First-principles data

TiReSSe$_3$ (P3m1) was studied in rVV10, where its incompressibility equals 48 GPa.
TaV$_3$S$_4$Se$_4$ (P3m1) was studied in rVV10, where its incompressibility equals 47 GPa.
Within rVV10, PbPtS$_3$Te (P3m1) is found to have an incompressibility of 41 GPa.
Within DFT-PBEsol, Mg$_6$Se$_2$TeS$_3$ (P1) is found to have an incompressibility of 50 GPa.
Within MACE-MPA-0 (machine-learned potential), LuZr$_3$ (Pmm2) is found to have an incompressibility of 81 GPa.
Within hybrid DFT (HSE06), AgCuGa$_4$ (P4/mmm) is found to have an incompressibility of 65 GPa.
Within PET-OMat-S (machine-learned potential), TiIr$_5$ (Cmmm) is found to have an incompressibility of 297 GPa.
MnPbAl$_2$ (I4/mmm) was studied in hybrid DFT (HSE06), where its incompressibility equals 52 GPa.
Al3NPSb (P3m1) was studied in PET-MAD-S 1.6 (machine-learned potential), where its incompressibility equals 78 GPa.
Within DFT-PBEsol, ZrSeH$_2$ (R3m) is found to have an incompressibility of 110 GPa.
Within PET-MAD-S 1.6 (machine-learned potential), Ti$_2$V$_2$C$_3$N (Cmmm) is found to have an incompressibility of 230 GPa.
Ta$_2$Pd (Fmmm) was studied in DFT-PBEsol, where its incompressibility equals 219 GPa.
PtCo$_2$Cu$_3$ (P$\bar{6}$m2) was studied in MACE-MPA-0 (machine-learned potential), where its incompressibility equals 163 GPa.
V$_2$Ir$_3$Ga (P4/mmm) was studied in DFT-PBEsol, where its incompressibility equals 278 GPa.
antiperovskite Cu$_3$ZnN was studied in DFT-PBEsol, where its incompressibility equals 148 GPa.
Within DFT-PBEsol, Y$_3$AuAl$_3$Ge$_2$ (P$\bar{6}$2m) is found to have an incompressibility of 91 GPa.
Within DFT-PBEsol, CoAlSi (F$\bar{4}$3m) is found to have an incompressibility of 157 GPa.
Within DFT-PBEsol, Nb6CN5 (R32) is found to have an incompressibility of 329 GPa.
Within MACE-MPA-0 (machine-learned potential), WMoRhAl9 (P312, no. 149) is found to have an incompressibility of 140 GPa.
Within DFT-PBEsol, Ba2LiAuO4 (P4/mmm) is found to have an incompressibility of 87 GPa.
Within GFN1-xTB (tight binding), Al$_4$PAs$_2$Sb (I$\bar{4}$) is found to have an incompressibility of 70 GPa.
MgAg$_4$Sn (F$\bar{4}$3m) was studied in MACE-MPA-0 (machine-learned potential), where its incompressibility equals 62 GPa.
Co$_4$PtAl$_5$ (P4/mmm) was studied in DFT-PBEsol, where its incompressibility equals 196 GPa.
Within MACE-MPA-0 (machine-learned potential), In$_2$Ga$_3$P$_3$Te$_2$Se (Pmm2) is found to have an incompressibility of 47 GPa.
Sc$_2$Co$_2$Al (Immm) was studied in MACE-MPA-0 (machine-learned potential), where its incompressibility equals 105 GPa.
Ga$_5$AlN$_5$As (P3m1) was studied in PET-MAD-S 1.6 (machine-learned potential), where its incompressibility equals 151 GPa.
Within DFT-PBEsol, Ca2CdTeO6 (R3) is found to have an incompressibility of 114 GPa.
Rb$_3$LaCl$_6$ (R$\bar{3}$) was studied in SevenNet-0 (machine-learned potential), where its incompressibility equals 16 GPa.
LiBa2CuAs2 (P-6m2) was studied in PET-MAD-S 1.6+D3(BJ) (machine-learned potential), where its incompressibility equals 48 GPa.
BeZn$_3$SeTe$_3$ (R3m) was studied in DFT-PBEsol, where its incompressibility equals 55 GPa.
MgAg$_2$SnSSe$_3$ (Cm) was studied in MACE-MPA-0 (machine-learned potential), where its incompressibility equals 42 GPa.
LaScAu$_2$O$_6$ (P2/m) was studied in SevenNet-0 (machine-learned potential), where its incompressibility equals 103 GPa.